Computed values

According to ωB97X-D3(BJ), the product complex of the gas-phase ligand exchange Ni(acac)2 + AlI3 → Ni(acac)I + Al(acac)I2 (triplet; acac: acetylacetonate) has a Ni-O distance (bond that the reaction breaks) of 1.98 Å, a Ni-O Mayer bond order (bond that the reaction breaks) of 0.71, a Al-I distance (bond that the reaction breaks) of 4.04 Å, a Al-I Mayer bond order (bond that the reaction breaks) of 0.06, a Ni-I distance (bond that the reaction forms) of 2.54 Å and a Ni-I Mayer bond order (bond that the reaction forms) of 0.83.